Compound  Case  Functional  Remark  log10 θ_mol,eq (fractional, non-reactive) at 250 °C
dried a-SiO₂ with strained, exposed Si sites and 1.4 free OH/nm²  tetrakis(dimethylamido)hafnium adsorbed on a full inhibitor layer of butanethiol (bound by BuSH → C4H9S* + H*; 0.7 per nm²), surface cell area 1.45 nm², p = 10 Pa  transition-state theory on r2SCAN+rVV10  not checked against measurements; one patch of a glass that a learned potential made; the slab has a lower form; with estimated vibrations  -1.0
OH-terminated amorphous HfO₂ (6.7 OH nm⁻²)  imidazole adsorbed, surface cell area 1.19 nm², p = 10 Pa  transition-state theory on ωB97M-V//r2SCAN+rVV10  not checked against measurements; one patch of a glass that a learned potential made  0.0
amorphous Si3N4 with 4.3 NH2 and 4.3 NH per nm²  (diethylamino)trimethylsilane adsorbed, 1.16 nm² cell, gas at 10 Pa  transition-state theory on HSE06-D3(BJ)//r2SCAN+rVV10  not checked against measurements; one patch of a glass that a learned potential made; the slab has a lower form  -6.5
bare Cu(111)  RuO4 adsorbed on a full inhibitor layer of iodoethane (bound by EtI → C2H5* + I*; 2.7 per nm²), 1.48 nm² cell, gas at 10 Pa  transition-state theory on optB88-vdW//r2SCAN+rVV10  not checked against measurements; with estimated vibrations  0.0
bare ruthenium(0001)  tetrakis(dimethylamido)hafnium adsorbed on a full inhibitor layer of hexanethiol (bound by HexSH → C6H13S* + ½ H2; 5.7 per nm²), surface cell area 1.57 nm², p = 10 Pa  transition-state theory on rev-vdW-DF2//r2SCAN+rVV10  not checked against measurements; with estimated vibrations  -12.1
bare W(110)  diethyl disulfide adsorbed, 1.13 nm² cell, gas at 10 Pa  transition-state theory on rev-vdW-DF2//r2SCAN+rVV10  this method missed its lab check on desorption; a lower, reacted state exists  0.0